First-principles data

[r2SCAN-D4/SMD//B3LYP-D4] aqueous Ge-Si scission with OH⁻ as the etching species (Ge(SiH3)2F-SiH3 cluster for SiGe), explicit solvation by 3 further H2O, 1 mol dm⁻³ etchant, by an associative mechanism (remark: this method missed its lab check; ωB97M-V's barriers for Ge and SiGe are far above those from measured etch rates): Δ‡G at 25 °C (greatest increase from the reactants or any preceding local minimum) = 120.6 kJ/mol, log10 of the Eyring rate constant per bond (s⁻¹) at 25 °C and 1 M etchant = -8.3
[HSE06 ΔSCF on r2SCAN geometries] amorphous phase of In-Ga-Zn-O with 2:1:2 cation stoichiometry, O atom (neighbours Ga at 1.91 Å (which has 5 O), In at 2.04 Å (5 O), In at 2.19 Å (6 O); 3.23 Å from the defect) at an O vacancy holding one H (charge -1; as H on metal; the missing O was bonded to 3 In; nearest metals In at 2.1 Å, In at 2.1 Å, In at 2.2 Å, Ga at 3.3 Å and In at 3.3 Å) (remark: not checked against measurements; a learned potential made the glass; metals trap two of the electrons, and in HSE06 such forms are almost never as stable as charge +1; without the cell's charged background, about 0.2 eV higher per unit of positive charge): XPS chemical shift ΔEb of the O 1s level relative to its mean in the defect-free film = -0.93 eV
[rev-vdW-DF2] H2O adsorbed on Mo(110) precovered with 10.7 F per nm², 1.12 nm² cell (remark: the layer has a lower arrangement that the search missed): net atoms-in-molecules (AIM) charge of the adsorbate = 0.07 e, ΔΦ_ads = -0.41 eV, highest-frequency harmonic mode of the adsorbate = 3466 1/cm
[HSE] C dangling bond (backed by three Si, a C adatom over a second-layer C) with added H near the interface of SiO2 on the polar faces of 4H-SiC (model 2), 0.4 Å from interface 1 on the amorphous SiO2 side, Si-face (0001) 4H-SiC/SiO2 interface (remark: one site in one model; a lower structure may be missing; the defect moves or rebonds away from this site; this method missed its lab check): ε(+2/0) − E_VBM, 4H-SiC = 0.72 eV
[transition-state theory on r2SCAN+rVV10] amorphous SiO2 with 4.1 OH/nm², reaction [C4H10O3P]* + Mo(PhEt)2 → [C4H10O3P]Mo(PhEt)* + PhEt (Mo(PhEt)2 = bis(ethylbenzene)molybdenum) at a full inhibitor layer of butylphosphonic acid (bound by BuPO3H2 + OH* → PC4H10O3* + H2O; 3.4 per nm²), A = 1.45 nm², P = 10 Pa (remark: not checked against measurements; from a constrained structure, not a true saddle; one patch of a glass that a learned potential made; the constraint may raise the top; the products lie above the transition state; the slab has a lower form; with estimated vibrations): log10 of the prefactor of the reaction from the adsorbed state in s⁻¹ at 250 °C = 12.7
[HSE06 on r2SCAN geometries] amorphous Ga-Zn oxide (Ga:Zn = 1:5), Zn atom (neighbours O at 1.99, 2.06, 2.13 and 2.19 Å; H at 1.79 Å; nearest metal Zn at 2.86 Å; 1.79 Å from the defect) at interstitial H (charge 0; as H on metal; nearest metals Zn at 1.7 Å, Zn at 1.8 Å, Zn at 2.4 Å, Zn at 2.7 Å and Zn at 3.4 Å) (remark: a learned potential made the glass; the structure isn't a minimum in HSE06; this form is never the stable one in HSE06): l = 0 component of the spin population in the atom's PAW augmentation sphere = -0.002 electrons, p-projected spin density integrated over the atomic PAW sphere = 0.006 electrons, net spin of d character in the atom's projector augmented-wave sphere = 0.032 electrons
[HSE06 on r2SCAN+rVV10 geometries] Ce-substituted Pca2₁ Hf0.5Zr0.5O2, 6.25% of cation sites, (111) epitaxial film, -2% biaxial strain, alloy modeled by one Hf15Zr15Ce2O64 SQS, polarization reversal of 32 formula units along the lowest path found without constraints: calculated band gap (at the transition state) = 4.02 eV
[RPBE//rev-vdW-DF2] Ti(NH2)Cp adsorbed on N/Ti-terminated TiN(100) (remark: the same calculation in rev-vdW-DF2 missed its lab check): formation energy taking Ti(s), CH4(g), NH3(g) and H2(g) as the reference states = 5.17 eV
[HISS] fluorine interstitial (F_i) in a-In-Ga-Zn-O with In:Ga:Zn = 3:1:1, fluoride site in the -1 state, F bound to 3 In (2.15, 2.27, 2.38 Å), EF at the CB edge, vs. ½F2 (remark: a learned potential made the glass; not checked against measurements; one site in one model; includes a lasting rearrangement of the glass): energy of formation for charge state -1 = -3.42 eV
[PBEsol + non-self-consistent spin-orbit coupling on rescaled r2SCAN geometries] RhAl (Pm-3m), free-standing 0.77 nm thick (111) film, 9 atomic layers, both faces Al-terminated, 300 K, current along [10-1] (remark: not checked against measurements): ballistic conductance per unit width = 5.54 G₀/nm, conductance per unit cross-section in the ballistic limit = 0.555 ×10¹⁵ S/m², bulk-normalized ballistic conductance per area = 1.32, (σ/τ)/(σ/τ)_bulk at equal constant τ = 1.21
[CCSD(T)//PBE0-D3(BJ)] gas-phase reaction Ti(NMe2)4 + H2S → Ti(NMe2)3(SH) + HNMe2 (remark: not checked against measurements; the barrier from the reactants' complex may be much higher): ΔH^‡ at 298 K for one step, referenced to isolated reactants = 0.8 kJ/mol
[LAK on r2SCAN geometries] amorphous In-Zn oxide (In:Zn = 1:3), O atom (bonded to 1 In and 3 Zn; 3.15 Å from the defect) at interstitial H (charge +1; as a hydroxyl; nearest metals Zn at 2.4 Å, Zn at 2.5 Å, Zn at 2.5 Å, Zn at 2.5 Å and In at 2.6 Å) (remark: such values missed their lab check; a learned potential made the glass): nuclear quadrupole coupling constant C_Q of ¹⁷O = -1.44 MHz
[ωB97M-V/C-PCM//B3LYP-D4 with no outer waters and a literature proton hydration energy] reaction [Ge(H2O)4]²⁺ ⇌ [Ge(OH)(H2O)3]⁺ + H⁺ in aqueous solution (remark: the same calculation in ωB97M-V/SMD missed its lab check): pKa (25 °C) = -16.0
[RPBE//r2SCAN+rVV10] fluorine-passivated wurtzite ZnO(10-10) with 11.9 fluorine atoms per nm², reaction Zn* + 2 F* + 2 SiCl4(g) → Zn vacancy + ZnCl2(g) + 2 SiFCl3(g) at a top Zn atom (originally bonded to 4 F and 1 O), lateral cell area of 1.34 nm² (remark: r2SCAN+rVV10 missed its lab check on which materials etch; the surface is metastable, as it has a lower form): energy of the overall reaction per atom removed = -0.74 eV
[r²SCAN] polar orthorhombic (Pca21) Hf0.5Zr0.5O2, (111) film at -3% biaxial strain, one quasi-random Hf16Zr16O64 cell, uniform polarization reversal through the tetragonal structure (remark: not checked against measurements; the tetragonal structure is distorted): ferroelectric switching barrier = 33.7 meV per formula unit, spontaneous polarization Ps (half the switched charge along c) = 57.9 μC cm⁻²
[a mean-field microkinetic model on optB88-vdW//rev-vdW-DF2 (worse than guessing on published processes)] thermal ALD of TiSi2 on silicon-terminated TiSi2(111) (C54 structure) with Ti(CH3)Cl3 as the precursor followed by SiH2I2 as the co-reactant, doses: 10 Pa for 2 s then 100 Pa for 10 s, with 5 s purges (remark: this model missed its lab check; the model has no sink for the precursor's carbon, so any that stays limits growth; saturation is unsure, as dense layers rebuild the surface; no growth of TiSi2, with solid C favoured; that may be false, as this functional puts deposition too far uphill): net areal density of Si atoms added per cycle at 100 °C = 0.00 atoms/nm², net areal density of Ti atoms added per cycle at 100 °C = 0.00 atoms/nm², net areal density of Si atoms added per cycle at 200 °C = 0.00 atoms/nm², net areal density of Ti atoms added per cycle at 200 °C = 0.00 atoms/nm², net areal density of Si atoms added per cycle at 300 °C = 0.00 atoms/nm², net areal density of Ti atoms added per cycle at 300 °C = 0.00 atoms/nm²
[ωB97M-V//ωB97X-D3(BJ)] gas-phase dissociative electron attachment e⁻ + PH2(OSiMe3) → PH2⁻ + OSiMe3 (remark: not checked against measurements): thermochemical onset at 0 K = 2.76 eV
[r²SCAN] zinc-blende Si0.5Ge0.5, carbon interstitial defect (C_i), atomically ordered alloy, global-minimum geometry for each charge state q (remark: not checked against measurements): relaxation volume in charge state 0 = 9.7 Å3, min. slope of formation energy vs. (001) biaxial tensile strain across orientational variants of the defect, charge 0 = -152 meV/%, upper bound over defect orientations of the formation energy change per unit tensile biaxial strain in the (001) plane, defect charge 0 = 106 meV/%, minimum ∂E_form/∂ε over orientations, uniaxial tension along [110] with lateral relaxation, charge state 0 = -73 meV/%, strain derivative of the defect formation energy for uniaxial stress along [110] (tensile strain positive), charge state 0, maximum over defect orientations = 103 meV/%
[PW6B95-D3(BJ)//ωB97X-D3(BJ)] WO2Cl···HCl complex in the exit channel of the gas-phase abstraction reaction between WO2Cl2 and atomic hydrogen, doublet state (remark: not checked against measurements; strong spin-orbit coupling is left out): 298 K enthalpy referenced to the isolated reactants = -14.3 kJ/mol
[PBEsol on HSE06 geometries] 4H-SiC (P63mc), fluorine–nitrogen complex (F_C–N_i), 4H polytype, charge +1, spin 1/2, on the hexagonal site of C, about Cs symmetry, nucleus: Si with 3 C at 1.85 to 1.89 Å and 1 N at 1.86 Å, 1.86 Å from the atom with the most spin, mean of 2 alike (remark: a lower, rearranged state exists): spin-up minus spin-down electron count in the atom's Voronoi cell = 0.001 electrons
[GGA-PBEsol] RhSi (Pnma), platinum-for-rhodium substitution (Pt_Rh) (remark: not checked against measurements): formation energy relative to the most stable Pt site in the extreme Rh-rich limit, where a native defect has zero formation energy = 0.47 eV, formation energy relative to the most stable Pt site in the extreme Si-rich limit, where a native defect has zero formation energy = 0.00 eV, relative formation energy of Pt (most stable site = 0) at chemical potentials midway between the two limits = 0.00 eV
[optB88-vdW//rev-vdW-DF2] decomposition of adsorbed Si(CH3)3(OC(CF3)(CHC(CF3)(O))) to adsorbed Si(CH3)2(OC(CF3)(CHC(CF3)(O))) and adsorbed CH3 on Ru(0001) (remark: not checked against measurements): ΔE_rxn (species adsorbed separately) = -0.38 eV
[DLPNO-CCSD(T)/CBS//B3LYP-D4 plus ωB97M-V/SMD solvation] aqueous cleavage of the Si-Si bond of Si(SiH3)(PH2)(OH)-SiH3 (a cluster model of silicon with phosphorus) by F⁻, explicit solvation by 3 further H2O, 1 mol dm⁻³ etchant, by an associative mechanism (remark: this method missed its lab check): Gibbs free energy of the reactant complex relative to the separated reactants at 25 °C = 25.1 kJ/mol, relative Gibbs energy of TS1 (Si-F formation, 25 °C, separated reactants taken as zero) = 47.6 kJ/mol, relative Gibbs energy of intermediate 1 (adduct, 25 °C, separated reactants = 0) = 32.4 kJ/mol, Gibbs free energy of TS2 (Si–Si bond cleavage) relative to the separated reactants at 25 °C = 71.8 kJ/mol, Gibbs energy of the 2nd intermediate with respect to the infinitely separated reactants at 25 °C (bond ruptured, new group attached to the centre) = 54.6 kJ/mol, Gibbs free energy of TS3 (H transfer) relative to the separated reactants at 25 °C = 57.7 kJ/mol
[r2SCAN+rVV10] tetragonal (P42/nmc) HfO2 co-doped with 6.25 at.% Ba and 6.25 at.% Mo (cation basis), fully relaxed, single Hf28Ba2Mo2O64 SQS (remark: not checked against measurements; the tetragonal cell is distorted, and is tetragonal only on average): orientationally averaged ε∞ = 4.85